Simulation summary

Compound, Symmetry, Theory, Lowest zone-center optical phonon frequency (negative if imaginary) [1/cm]
Ag6Si, "C2/m, No. 12", DFT-PBEsol, 75.09